| formula | symmetry | system | method | ionisation energy [eV] |
|---|---|---|---|---|
| (101)-oriented monoclinic Sr3Al2As4 surface | C2/c | - | r2SCAN+rVV10 | 4.04 |
| (010)-oriented monoclinic MgIn2GeN4 surface | Pc | - | r2SCAN+rVV10 | 4.97 |
| (100)-oriented orthorhombic MgZn2Se2S surface | Cmc21 | - | r2SCAN+rVV10 | 6.55 |
| Cu2VO5 | P21/c | (011) surface | r2SCAN+U+rVV10 | 7.67 |
| (0001)-oriented ilmenite-type zinc metatitanate surface | R-3 | - | r2SCAN+U | 6.57 |
| VBO4 | I-4 | (100) surface | r2SCAN meta-GGA | 8.91 |
| (20-1)-oriented monoclinic BiCu4Al3(SO4)8 surface | C2/m | - | r2SCAN meta-GGA | 5.37 |
| (001)-oriented monoclinic Ag3InF6 surface | P21/c | - | r2SCAN meta-GGA | 6.46 |